{"compound": "AgPd3", "space_group": "Pm-3m", "method": "WC+SOC", "calculated electronic band gap [eV]": 0.00}
{"compound": "YLu3O6", "space_group": "R3, No. 146", "method": "LAK", "calculated electronic band gap [eV]": 4.37}
{"compound": "Ba4ZrTiSn2O12", "space_group": "I4/mmm, No. 139", "method": "r2SCANh", "calculated electronic band gap [eV]": 3.67}
{"compound": "(010) In3Ga2P3As2 surface", "space_group": "Imm2, No. 44", "system": "6.1 Å film", "method": "DFT-PBEsol", "calculated electronic band gap [eV]": 0.00}